Simulation summary

## BaCaMg [I4mm]
PET-OMAD-S (machine-learned potential) results
formation energy per atom: 0.0 eV/atom

## Co₂CaSi₂ [I4/mmm]
TM results
electronic density of states near the Fermi level (within about 0.2 eV): 0.386 states/eV per atom

## AlNi₄CuP [P4/mmm], on the lattice of PdNi4AlP
r2SCAN+rVV10 results
theoretical band gap Eg: 0.0 eV

## AlMn₂Ge [I4mm], +1% uniaxial strain along [110]
HSEsol results
remark: doubtful: the average over energy may be far from the value at the Fermi level itself, and can even change the other way
electronic density of states near the Fermi level (within about 0.2 eV): 0.238 states/eV per atom

## K4IClBr2 [I-4]
PBEsol results
lowest zone-center optical phonon frequency (negative if imaginary): 32.07 1/cm
average high-frequency dielectric constant: 2.121
isotropically averaged refractive index n(λ → ∞): 1.456
extraordinary minus ordinary refractive index: -0.003

## Ca3PbF8 [Pm-3m]
optPBE-vdW results
electron band mass: 1.13 m₀

## HfSi₂GeO₈ [Cmmm]
r2SCAN+rVV10 results
electron band mass: 0.52 m₀

## MoW₄Nb [C2/m], -3% uniaxial strain along [010]
PBEsol results
remark: without LO-TO splitting
highest phonon wavenumber at q = 0 (without LO–TO splitting): 271 1/cm

## CuGaSn [P4/nmm]
SOGGA results
remark: doubtful: it includes the strain energy of another functional's geometry
formation energy per atom: 0.0 eV/atom

## SnPtS4 [Imma]
evGW0@r2SCAN results
theoretical band gap Eg: 1.8 eV

## Sr₂LiNS [P4/mmm]
PBEsol results
G_VRH: 40.38 GPa
modulus of elasticity (Hill average): 98.09 GPa
C11: 141.9 GPa
C12: 31.77 GPa
C13: 16.01 GPa

## GaIrGe [F4̄3m]
HSE06 results
remark: without LO-TO splitting
highest phonon wavenumber at q = 0 (without LO–TO splitting): 179 1/cm